We ran binary-encounter-Bethe (BEB) theory on Hartree-Fock orbitals with an ωB97M-V threshold on gaseous AlH2(NMe2) (name: (dimethylamido)dihydridoaluminium) (remark: not checked against measurements) and found that its Maxwellian-averaged ionization rate coefficient at an electron temperature of 2 eV is 3.9e-16 m³/s, its Maxwellian-averaged ionization rate coefficient at an electron temperature of 3 eV is 2.8e-15 m³/s, its Maxwellian-averaged ionization rate coefficient at an electron temperature of 5 eV is 1.7e-14 m³/s and its Maxwellian-averaged ionization rate coefficient at an electron temperature of 10 eV is 8.4e-14 m³/s.
When the reaction O-H* + HfCl4 → O-HfCl3* + HCl at a full inhibitor layer of butylamine (bound by BuNH2 + OH* → C4H10N* + H2O; 4.2 per nm²) on a-HfO2 (6.7 OH/nm²) (1.19 nm² of surface per supercell) is calculated with HSE06-D3(BJ)//r2SCAN+rVV10 (remark: not checked against measurements; from a constrained structure, not a true saddle; one patch of a glass that a learned potential made; the top may be a constrained point on the way into the layer), the apparent activation energy relative to the separated reactants is -0.51 eV and the ΔETS = ETS(with inhibitor) − ETS(without inhibitor), best site on each surface is 1.26 eV.
When the H-loss channel forming GeH2(SiH3)⁻ in DEA to gaseous GeH3(SiH3) is calculated with ωB97M-V//ωB97X-D3(BJ) (remark: not checked against measurements), the thermodynamic threshold energy at 0 K is 1.44 eV.
We ran ωB97M(2)//PBE0-D3(BJ) on the gas-phase reaction Fe(CO)4(PF3) → Fe(CO)3(PF3) + CO (remark: this method missed its lab check; far from the other functionals) and found that its ΔH_diss(298 K) of the bond is 263.1 kJ/mol.
We ran scalar-relativistic Hartree-Fock on a free pair of neutral potassium and yttrium atoms (lowest potential curve found, separated-atom asymptote set to zero) (remark: not checked against measurements) and found that its two-body interaction energy at 1.2 Å separation is 71.36 eV, its two-body interaction energy at 1.3 Å separation is 51.11 eV, its two-body interaction energy at 1.4 Å separation is 37.07 eV, its two-body interaction energy at 1.5 Å separation is 27.21 eV, its two-body interaction energy at 1.6 Å separation is 20.14 eV and its two-body interaction energy at 1.8 Å separation is 11.18 eV.
When the first transition state in the aqueous cleavage of the Si-O bond of Si(OH)3-OSi(OH)3 (a cluster model of SiO2) by acid hydrolysis with H3O⁺ (2 further explicit waters, etchant at 1 mol/L, associative path; at this point: Si-O forms and H transfer) is calculated with ωB97M-V/SMD//B3LYP-D4, the WBI of the Si–O bond to the leaving group is 0.50, the q_IAO(central Si) is 1.90 e, the IAO charge q(O) of the leaving atom is -0.90 e and the Wiberg bond order (WBO) of the forming silicon–oxygen bond is 0.27.
When interstitial C near the interface of SiO2 with the polar 4H-SiC faces, (0001) and (000-1) (4.2 Å into the 4H-SiC from interface 1, the Si face, (0001), of 4H-SiC against SiO2, bonded to 1 C + 2 Si at charge +2, bonded to 1 C + 3 Si at charge -2) is calculated with HSE06 (remark: one site in one model; one charge is only metastable; its depth differs with its charge; this method missed its lab check), the trap energy ET − EV for the -1/-2 transition, with EV of 4H-SiC is 3.18 eV, the depth of the -1/-2 charge transition level below the conduction band edge of 4H-SiC is -0.05 eV, the E(-1/-2) − EV, with EV of amorphous SiO2 is 5.30 eV and the (-1/-2) charge transition level below the CBM of amorphous SiO2 is 2.17 eV.
We ran LAK on r2SCAN geometries on an O atom (bonded to 2 In and 1 Ga; 2.67 Å from the defect) at interstitial H (charge -1; as H on metal; nearest metals In at 1.9 Å, In at 1.9 Å, Ga at 2.5 Å, Ga at 2.6 Å and In at 3.2 Å) in amorphous In-Ga oxide (In:Ga = 2:1) (remark: such values missed their lab check; a learned potential made the glass; usually not the lowest form at this charge; includes a lasting rearrangement of the glass) and found that its ¹⁷O quadrupole coupling C_Q (eQV_zz/h) is 4.07 MHz.
We ran r²SCAN on a TiN(001)/a-ZrO2/TiN(001) stack with 5.2 additional O atoms per nm² (interface number 2) (remark: one small model of the interface; the same calculation in HSE06 failed its lab check) and found that its ΦBn = EC(oxide) − EF(metal) is 1.62 eV.
We ran RPBE//rev-vdW-DF2 on the reaction Co(Me-amd)2(g) + 4/3 AlH(CH3)2(g) → CoAl(s) + 1/3 AlH2(Me-amd)(g) + 5/3 CH3CN(g) + 13/6 C2H4(g) + 5/3 HCN(g) + 25/6 H2(g) (Me-amd: N,N'-dimethylacetamidinate) (remark: this method missed its lab check, putting depositions too far uphill) and found that its electronic energy of reaction is 2.28 eV, its reaction Gibbs energy at 200 °C with all gaseous species at partial pressures of 1 bar is -3.28 eV, its reaction Gibbs energy at 300 °C with all gaseous species at partial pressures of 1 bar is -4.23 eV and its reaction Gibbs energy at 400 °C with all gaseous species at partial pressures of 1 bar is -5.18 eV.
We ran r²SCAN on polar orthorhombic (Pca21) Hf0.5Zr0.5O2 with Ca on 6.25% of the cation sites and W on 6.25% of the cation sites (stress-free, one quasi-random Hf14Zr14Ca2W2O64 cell, single domain, axis 1 the long one and 3 along the polarization as counted from fluorite) (remark: not checked against measurements) and found that its stress-form piezoelectric constant (e33) is -1.54 C/m2, its stress-form piezoelectric constant (e31) is -2.43 C/m2, its stress-form piezoelectric constant (e32) is -1.77 C/m2, its stress-form piezoelectric constant (e15) is -0.36 C/m2 and its stress-form piezoelectric constant (e24) is 0.67 C/m2.
We ran PBEsol on the band of the antisymmetric C-H stretch of CH3 bonded to N (2 modes per cell) at the reacting site after the step N-H* + SiMe2(NMe2)2 → N-SiMe2(NMe2)* + HNMe2 on β-Si3N4(0001) (NH2: 6.0 nm⁻², NH: 6.0 nm⁻²) (computational cell 1.5 nm² in area) (remark: not checked against measurements; the product may have lower forms) and found that its per-cell infrared absorption intensity for light polarized normal to the surface is 2.5 km/mol.
We ran RPBE//r2SCAN+rVV10 on the reaction HF(g) → F(surface) + 1/2 H2(g) on Ru(0001), with a quarter layer of O in hcp hollows (2×2), after adsorbing 11.9 F per nm² (1.01 nm² cell) (remark: r2SCAN+rVV10 missed its lab check; a rebuilt layer, which a real surface needn't reach) and found that its mean reaction energy between zero coverage and this coverage is 0.42 eV.
When the N–F complex (NO–FO) in ZnO (charge +1, spin 1/2, about Cs symmetry, nucleus: F with 4 Zn at 2.15 to 2.24 Å, part of the defect, 3.21 Å from the atom with the most spin) is calculated with HSE06, the integrated spin magnetization in the atom's Voronoi volume is -0.002 electrons and the integrated p spin density inside the atomic PAW sphere is -0.001 electrons.
We ran HSE06 on Zn substituting for Te (ZnTe) in alpha-TeO2 (chemical potentials referenced to the elemental phases) (remark: not checked against measurements) and found that its defect formation energy at mid-gap is -0.56 eV, its preferred defect charge q with the electron chemical potential at mid-gap is -2 e, its formation energy (charge 0, Fermi level at VBM) is 1.45 eV and its formation energy (charge -2, Fermi level at VBM) is 3.65 eV.
We ran r2SCAN with semicore states on an In atom (bonded to 6 O at 2.06 to 2.52 Å) in InGaZnO4 quenched into the amorphous state at 270 K ps⁻¹ (pristine, quenched model 8) (remark: such values missed their lab check, which had only other elements; a learned potential made the glass) and found that its C_Q(¹¹⁵In) is 242 MHz.
When the PH + SiH3 dissociation channel of the isolated PH(SiH3) molecule is calculated with B2GP-PLYP-D3(BJ)//ωB97X-D3(BJ) (remark: not checked against measurements), the bond cleavage energy at 0 K is 2.78 eV.
We ran rev-vdW-DF2 on the H2 adsorbate on the Rh(111) slab with a pre-existing adlayer of 2.5 Cp rings/nm² (slab area 1.57 × 10⁻¹⁴ cm² per cell) (remark: this method missed its lab check on clean surfaces; an adsorbed state may be short-lived; it may split as it lands; the clean surface's cell may differ in width) and found that its adsorption energy relative to that on the clean surface (positive = destabilized) is 0.24 eV.
When the gas-phase dissociation WF4Cl → WF4 + Cl is calculated with PBE0-D3(BJ)//ωB97X-D3(BJ) (remark: not checked against measurements), the bond cleavage energy at 0 K is 3.39 eV.
When the reaction BCl3 → BCl2* + Cl* (dissociative adsorption) on Cu(111) clean surface (slab model with a 0.88 nm² lateral cell) is calculated with RPBE//r2SCAN+rVV10 (remark: not checked against measurements), the energy of adsorption before reaction, with negative values for bound states is 0.83 eV, the product energy referenced to the separated reactants is 0.65 eV and the E(product, best site found) − E(separated reactants) is 0.57 eV.
We ran PBEsol on HSE06 geometries on the N–Sn complex (N_{i}–Sn_{Si}) in Si (charge 0, spin 1/2, about Cs symmetry, nucleus: Si with 4 Si at 2.33 to 2.36 Å, 3.75 Å from the atom with the most spin, mean of 2 alike) (remark: sensitive to the k-mesh; the isotropic part lacks core polarization) and found that its isotropic part of the ²⁹Si hyperfine tensor is -14.0 MHz and its axial component b of the ²⁹Si hyperfine tensor (A∥ = a + 2b) is -2.64 MHz.
When near-interfacial V_O defect containing 2 added H atoms, a-Al2O3 on a-InGa3Zn2O8 (1.2 Å into the a-Al2O3 from interface 1) is calculated with TASK (remark: one site in one model; a metastable level in HSE06; the glass itself may hold the carrier; includes a wider rearrangement of the stack; the same calculation in HSE06 missed its lab check), the E(+1/0) − EV, with EV of amorphous InGa3Zn2O8 is 1.99 eV.
When gaseous RuMeCl2 (name: dichloro(methyl)ruthenium) is calculated with ωB97X-D3(BJ), the Ru-C internuclear distance is 2.029 Å, the centre-to-ligand Ru–Cl distance is 2.224 Å, the smallest C–Ru–Cl bond angle is 96 deg, the maximum bond angle θ(C-Ru-Cl) is 100 deg and the Cl–Ru–Cl angle is 164 deg.
When a surface Ru atom (bonded to 6 Al and 4 Ru, and to Br of the adsorbate; 0.1 Å above the adsorbate-free surface's top heavy atom; one of 2 alike) beside adsorbed atomic Br on clean RuAl(110) surface (adsorbed at a surface density of 1.00 × 10¹⁴ per cm²) is calculated with r2SCAN+rVV10, the minimum bond distance r_min(Ru–Al) is 2.57 Å, the Ru-Al bond length (max) is 2.66 Å, the minimum Ru–Ru bond length is 2.95 Å, the length of the longest ruthenium–ruthenium bond is 3.05 Å and the Ru–Br bond length to the adsorbate is 2.55 Å.
When the isolated neutral S–S diatomic system (spin treatment: unrestricted, state: lowest found) is calculated with scalar-relativistic r2SCAN, the ⟨S²⟩ at 0.45 Å is 1.00, the ⟨S²⟩ at 0.5 Å is 1.00, the ⟨S²⟩ at 0.6 Å is 1.00, the ⟨S²⟩ at 0.7 Å is 1.00, the ⟨S²⟩ at 0.8 Å is 2.02 and the ⟨S²⟩ at 0.9 Å is 2.01.
We ran LC-ωPBE-D3(BJ)/SMD//B3LYP-D4 on Ge-O bond breaking by OH⁻(aq) in GeO2 modeled as a GeCl2(OH)-OGeH3 cluster (3 extra explicit H2O, [etchant] = 1 M, associative pathway) (remark: this method missed its lab check) and found that its Gibbs energy of activation at 25 °C taken as the largest increase from the reactants or any preceding minimum is 58.5 kJ/mol and its lg(k/s⁻¹) per bond from Eyring theory at 25 °C and c(etchant) = 1 mol/L is 2.5.
When *Al(N(CH3)2)3Cl → *Al(N(CH3)2)2Cl + *N(CH3)2 on NiAl(110) (Al/Ni termination) is calculated with optB88-vdW//rev-vdW-DF2 (remark: the same calculation in rev-vdW-DF2 missed its lab check), the transition-state energy relative to the adsorbed reactant is 0.22 eV.
We ran rev-vdW-DF2 on N_ad on the Al/Rh-terminated (110) facet of RhAl (remark: this method missed its lab check) and found that its formation energy relative to NH3(g) and H2(g) is 0.89 eV.
When pyridine adsorbed on TiN(111), with a full layer of O in the places of the next N, and H on one O in three (0.93 nm² cell) is calculated with optB88-vdW//r2SCAN+rVV10 (remark: not checked against measurements), the molecular E_ads, negative for exothermic adsorption is -0.91 eV.
When the gas-phase ion-pair formation e⁻ + Hf(MeCp)2Me(OMe) → Hf(MeCp)2Me⁺ + OCH3⁻ + e⁻ is calculated with ωB97M-V//ωB97X-D3(BJ) (remark: not checked against measurements), the thermodynamic threshold energy at 0 K is 8.57 eV.
When a surface Mo atom (bonded to 10 Mo, and to C of the adsorbate; level with the adsorbate-free surface's top heavy atom; one of 4 alike) beside the adsorbed product of the step AlMe2* → AlMe* + Me* (earlier: AlMe3 monomer dissociates at its bond to Me) on pristine Mo(110) (adsorbed at a surface density of 0.89 × 10¹⁴ per cm²) is calculated with PBEsol ΔSCF on r2SCAN+rVV10 geometries (remark: its lab check passed, but had no case like this; the product may have lower forms), the Mo 3d5/2 core-level binding energy relative to EF (calibrated against one experimental peak) is 227.75 eV and the Mo 3d5/2 binding energy shift relative to the substrate peak is -0.15 eV.
When Si replacing Ni at a (110) twin boundary in NiSi (MnP-type) (solute coverage of 1.47 nm⁻²) is calculated with RPBE (remark: not checked against measurements), the lowest segregation energy relative to the same kind of site in bulk NiSi (negative if bound) is -0.41 eV.